Simulation summary

When Cu2AgSb [P4/mmm] is calculated with r²SCAN, the bulk modulus K is 107 GPa.
When Ga4SbN3 [P63mc] is calculated with GFN1-xTB (tight binding), the V/N is 16.1 Å³/atom.